Computed values

- Pb₂ZrTiO₆ (P4/mmm), at 12 GPa: r2SCAN meta-GGA relative change in volume ΔV/V0 -5.769 %